{"formula": "a-SiO2 slab with 4.1 surface OH per nm²", "case": "reaction Ru(dmbd)(CO)3 → Ru(dmbd)(CO)2* + CO (Ru(dmbd)(CO)3 = tricarbonyl(2,3-dimethylbutadiene)ruthenium) at a full inhibitor layer of butylphosphonic acid (bound by BuPO3H2 + OH* → PC4H10O3* + H2O; 3.4 per nm²), less one molecule per cell,, 10 Pa gas pressure, 1.45 nm² cell", "xc": "transition-state theory on r2SCAN+rVV10", "remark": "not checked against measurements; from a constrained structure, not a true saddle; one patch of a glass that a learned potential made; the constraint may raise the top; the slab has a lower form; the true top may be higher; with estimated vibrations", "log10 of the forward prefactor in s⁻¹ at 250 °C, with the adsorbed state as the initial state": 13.7, "log10(k/s⁻¹) from the adsorbed state at 250 °C": -14.3}